DFT results

With PBE+U, we obtain for trigonal NaCdCrF$_{6}$ (space group No. 163) a largest spin moment on one atom of 2.910 μB.
Calculations on BiFeO3 (space group R3c) (spins alternating (0001) planes) with DFT-PBEsol yield a largest spin moment on one atom of 3.618 μB. Measurements on BiFeO3 (perovskite, R3c) find an ordered moment of 3.7 μB (for Fe, neutron diffraction).
With DFT-PBE, we obtain for tetragonal Hf$_{2}$Ni$_{2}$Sn (space group No. 136) a largest spin moment on one atom of 0.000 μB.
With DFT-HSE06, we obtain for tetragonal Ba$_{2}$AsVO$_{6}$ (space group No. 123) a largest spin moment on one atom of 0.647 μB.
With PBE+U, we obtain for orthorhombic EuCoC4 (space group Pbam, orthorhombic) a largest spin moment on one atom of 6.820 μB.
Calculations on monoclinic Hf$_{2}$TiVO$_{8}$ (space group No. 12) with DFT-PBEsol yield a largest spin moment on one atom of 0.964 μB.
Calculations on a sheet of VCrI6 with DFT-HSE06 yield a largest spin moment on one atom of 3.251 μB.
With rSCAN, we obtain for monoclinic MnPO$_{3}$ (space group No. 12) a largest spin moment on one atom of 4.250 μB.